Simulation summary

With r²SCAN+U, we obtain for Li2Mn(SO4)2 (P21/c) a mean onsite force constant of the lithium atoms of 62 N/m, a mean onsite force constant of the manganese atoms of 134 N/m, a mean onsite force constant of the sulfur atoms of 1263 N/m and a mean onsite force constant of the oxygen atoms of 368 N/m.
With r²SCAN, we obtain for Cu6Fe2SnS8 (#115) a mean onsite force constant of the copper atoms of 68 N/m, a mean onsite force constant of the iron atoms of 167 N/m, a mean onsite force constant of the tin atoms of 212 N/m and a mean onsite force constant of the sulfur atoms of 150 N/m.
With r²SCAN+U, we obtain for Cr2SnTeO8 (#65) a mean onsite force constant of the chromium atoms of 342 N/m, a mean onsite force constant of the tin atoms of 442 N/m, a mean onsite force constant of the tellurium atoms of 707 N/m and a mean onsite force constant of the oxygen atoms of 258 N/m.
Calculations on C3H4N4 (#2) with r²SCAN+rVV10 yield a mean onsite force constant of the carbon atoms of 823 N/m, a mean onsite force constant of the hydrogen atoms of 238 N/m and a mean onsite force constant of the nitrogen atoms of 652 N/m.
With r²SCAN, we obtain for defect chalcopyrite ZnGa2S4 (I-4) a mean onsite force constant of the zinc atoms of 108 N/m, a mean onsite force constant of the gallium atoms of 187 N/m and a mean onsite force constant of the sulfur atoms of 157 N/m.
Calculations on Sc4Te5Se (#12) with r²SCAN+rVV10 yield a mean onsite force constant of the scandium atoms of 93 N/m, a mean onsite force constant of the tellurium atoms of 91 N/m and a mean onsite force constant of the selenium atoms of 81 N/m.
Calculations on Li4Ba3As4 (#71) with r²SCAN yield a mean onsite force constant of the lithium atoms of 33 N/m, a mean onsite force constant of the barium atoms of 72 N/m and a mean onsite force constant of the arsenic atoms of 77 N/m.
With r²SCAN, we obtain for CuCoSnS4 (#74) a mean onsite force constant of the copper atoms of 63 N/m, a mean onsite force constant of the cobalt atoms of 214 N/m, a mean onsite force constant of the tin atoms of 206 N/m and a mean onsite force constant of the sulfur atoms of 161 N/m.
With r²SCAN, we obtain for CaScIrO6 (P-31c) a mean onsite force constant of the calcium atoms of 98 N/m, a mean onsite force constant of the scandium atoms of 190 N/m, a mean onsite force constant of the iridium atoms of 777 N/m and a mean onsite force constant of the oxygen atoms of 198 N/m.
With r²SCAN, we obtain for β-NaFeO2-type zinc germanium nitride a mean onsite force constant of the zinc atoms of 163 N/m, a mean onsite force constant of the germanium atoms of 449 N/m and a mean onsite force constant of the nitrogen atoms of 313 N/m.
Calculations on bismuth diselenide (#12) with r²SCAN+rVV10 yield a mean onsite force constant of the bismuth atoms of 87 N/m and a mean onsite force constant of the selenium atoms of 95 N/m.
With r²SCAN, we obtain for ErAgPb (#189) a mean onsite force constant of the erbium atoms of 80 N/m, a mean onsite force constant of the silver atoms of 58 N/m and a mean onsite force constant of the lead atoms of 121 N/m.
Calculations on Na2CS3 (C2/c) with r²SCAN yield a mean onsite force constant of the sodium atoms of 29 N/m, a mean onsite force constant of the carbon atoms of 389 N/m and a mean onsite force constant of the sulfur atoms of 177 N/m.
With r²SCAN+rVV10, we obtain for MnC12N4H8Se2Cl2 (P-1) a mean onsite force constant of the manganese atoms of 83 N/m, a mean onsite force constant of the carbon atoms of 781 N/m, a mean onsite force constant of the nitrogen atoms of 449 N/m, a mean onsite force constant of the hydrogen atoms of 228 N/m, a mean onsite force constant of the selenium atoms of 305 N/m and a mean onsite force constant of the chlorine atoms of 58 N/m.
Calculations on Rb6AlSb3 (#11) with r²SCAN+rVV10 yield a mean onsite force constant of the rubidium atoms of 24 N/m, a mean onsite force constant of the aluminum atoms of 108 N/m and a mean onsite force constant of the antimony atoms of 64 N/m.
With r²SCAN+U, we obtain for nickel orthoborate kotoite a mean onsite force constant of the nickel atoms of 201 N/m, a mean onsite force constant of the boron atoms of 589 N/m and a mean onsite force constant of the oxygen atoms of 331 N/m.
With r²SCAN, we obtain for Rb2Cd(SeO3)2 (R-3m) a mean onsite force constant of the rubidium atoms of 39 N/m, a mean onsite force constant of the cadmium atoms of 125 N/m, a mean onsite force constant of the selenium atoms of 578 N/m and a mean onsite force constant of the oxygen atoms of 209 N/m.
Calculations on V4Zn5 (#139) with r²SCAN yield a mean onsite force constant of the vanadium atoms of 152 N/m and a mean onsite force constant of the zinc atoms of 100 N/m.
Calculations on Er2ZnS4 (#62) with r²SCAN yield a mean onsite force constant of the erbium atoms of 133 N/m, a mean onsite force constant of the zinc atoms of 107 N/m and a mean onsite force constant of the sulfur atoms of 121 N/m.
Calculations on SrCa4Te5 (#139) with r²SCAN+rVV10 yield a mean onsite force constant of the strontium atoms of 84 N/m, a mean onsite force constant of the calcium atoms of 59 N/m and a mean onsite force constant of the tellurium atoms of 72 N/m.
Calculations on BaSrAl4O8 (Imm2) with r²SCAN yield a mean onsite force constant of the barium atoms of 76 N/m, a mean onsite force constant of the strontium atoms of 121 N/m, a mean onsite force constant of the aluminum atoms of 474 N/m and a mean onsite force constant of the oxygen atoms of 269 N/m.
With r²SCAN, we obtain for Pb2YSbO6 (#15) a mean onsite force constant of the lead atoms of 95 N/m, a mean onsite force constant of the yttrium atoms of 228 N/m, a mean onsite force constant of the antimony atoms of 540 N/m and a mean onsite force constant of the oxygen atoms of 169 N/m.
Calculations on Sr3BN3 (#123) with r²SCAN yield a mean onsite force constant of the strontium atoms of 108 N/m, a mean onsite force constant of the boron atoms of 546 N/m and a mean onsite force constant of the nitrogen atoms of 243 N/m.
With r²SCAN+rVV10, we obtain for Bi2WO4(TeO3)2 (#15) a mean onsite force constant of the bismuth atoms of 168 N/m, a mean onsite force constant of the tungsten atoms of 765 N/m, a mean onsite force constant of the tellurium atoms of 444 N/m and a mean onsite force constant of the oxygen atoms of 208 N/m.
Calculations on Sr4MgFe2O6S2 (#115) with r²SCAN yield a mean onsite force constant of the strontium atoms of 114 N/m, a mean onsite force constant of the magnesium atoms of 105 N/m, a mean onsite force constant of the iron atoms of 276 N/m, a mean onsite force constant of the oxygen atoms of 152 N/m and a mean onsite force constant of the sulfur atoms of 91 N/m.
With r²SCAN, we obtain for Hf2ZrPd4Sb4 (#121) a mean onsite force constant of the hafnium atoms of 173 N/m, a mean onsite force constant of the zirconium atoms of 175 N/m, a mean onsite force constant of the palladium atoms of 151 N/m and a mean onsite force constant of the antimony atoms of 149 N/m.
With r²SCAN, we obtain for SrPdIn4 (#63) a mean onsite force constant of the strontium atoms of 63 N/m, a mean onsite force constant of the palladium atoms of 100 N/m and a mean onsite force constant of the indium atoms of 69 N/m.
With r²SCAN+U, we obtain for Ni2O(SO4) (#12) a mean onsite force constant of the nickel atoms of 213 N/m, a mean onsite force constant of the sulfur atoms of 1207 N/m and a mean onsite force constant of the oxygen atoms of 343 N/m.
Calculations on Ni5Ge3 (#15) with r²SCAN yield a mean onsite force constant of the nickel atoms of 134 N/m and a mean onsite force constant of the germanium atoms of 153 N/m.
With r²SCAN+U, we obtain for Ni2FeAsO6 (#146) a mean onsite force constant of the nickel atoms of 227 N/m, a mean onsite force constant of the iron atoms of 227 N/m, a mean onsite force constant of the arsenic atoms of 494 N/m and a mean onsite force constant of the oxygen atoms of 235 N/m.
With r²SCAN+rVV10, we obtain for chromium sulfide bromide (#59) a mean onsite force constant of the chromium atoms of 192 N/m, a mean onsite force constant of the sulfur atoms of 160 N/m and a mean onsite force constant of the bromine atoms of 85 N/m.
With r²SCAN, we obtain for Ba2ZnRhO6 (#225) a mean onsite force constant of the barium atoms of 106 N/m, a mean onsite force constant of the zinc atoms of 101 N/m, a mean onsite force constant of the rhodium atoms of 548 N/m and a mean onsite force constant of the oxygen atoms of 142 N/m.